We ran rev-vdW-DF2 on Ti(CH3)2Cp2 adsorbed on Si-terminated C54-TiSi2(111) precovered with 3.9 N(CH3)2 per nm² (slab cell with a surface area of 1.82 nm²) (remark: the search may have missed a lower arrangement of the layer) and found that its longest Ti-C bond length in the adsorbate is 2.43 angstrom and its intra-adsorbate C–C bond length is 1.42 angstrom.

We ran rev-vdW-DF2 on Ti(C<sub>6</sub>H<sub>6</sub>)<sub>2</sub>(NH<sub>3</sub>)/TiN(100) with mixed N/Ti termination and found that its longest Ti-C bond length in the adsorbate is 2.43 angstrom, its longest C-C bond length in the adsorbate is 1.44 angstrom and its Ti-N bond length of the adsorbed species is 2.40 angstrom.